{"compound": "Al3B5N8", "space_group": "Cm", "system": "carbon on the nitrogen site (C_N) (site 4 of 6), on 1 of 16 sublattice sites", "method": "HSE06 hybrid DFT", "calculated width of the largest electronic gap close to E_F [eV]": 2.644, "calculated HOMO-LUMO gap [eV]": 0.000}